Computed values

According to DFT-HSE06, MgS2 (space group Pa-3) (+2% biaxial strain in the (001) plane, other dimensions held) has a computed E_g of 3.59 eV.
According to DFT-HSE06, Sn2YLi (space group I4/mmm) has a near-Fermi-level density of states (DOS, window half-width ≈ 0.2 eV) of 0.259 states/eV per atom and a mean magnitude of the group velocity on the Fermi surface of 7.436 10⁵ m/s.
At the DFT-PBEsol level, ScCuOS (space group P4/nmm) (at 5 GPa) (remark: without LO-TO splitting) shows a highest phonon wavenumber at q = 0 (without LO–TO splitting) of 604 1/cm.
At the DFT-r2SCAN level, SnCdP2 (space group I-42d) (constrained to the ZnSnP2 lattice) shows an average nearest-neighbor distance of 2.443 Å and an average of the 4 shortest interatomic distances from the Cd site of 2.460 Å.
At the DFT-PBEsol level, BaCaAuBi (space group F-43m) shows a B_0 of 41 GPa.
At the DFT-HSE06 level, PdRuSc2 (space group P4/mmm) shows a V/N of 17.0 Å^3/atom.
According to MACE-MPA-0 (machine-learned potential), AuNi2MgN (space group P4/mmm) has a V/N of 12.3 Å^3/atom.
At the DFT-r2SCAN level, Zn2TaSb (space group I-4m2) shows a phonon-limited basal-plane resistivity at 300 K of 23.79 micro-ohm cm, a phonon contribution to the c-axis resistivity at 300 K of 53.80 micro-ohm cm, an electron-phonon mass enhancement parameter λ of 0.183 and an electron MFP at 300 K of 18.03 nm.
At the HSE06+D3 level, C2HgN2S2 (space group C2/m) shows a computed E_g (direct) of 3.619 eV.
According to DFT-r2SCAN, ZrCu2P2 (space group P-3m1) has a V/N of 15.4 Å^3/atom.
At the PET-OMat-S (machine-learned potential) level, CoAg2SnSe4 (space group I-4) (remark: not the ground state) shows a single-crystal elastic constant C44 of 22.30 GPa, a Poisson's ratio from the Hill-averaged bulk and shear moduli of 0.363, a longitudinal sound velocity v_l (polycrystalline) of 3.697 km s⁻¹, a shear sound speed (polycrystalline) of 1.716 km s⁻¹ and a Debye temperature (elastic) of 193.1 K.
According to DFT-HSE06, Ti2NbGa (space group Fm-3m) has a computed E_g of 0.00 eV.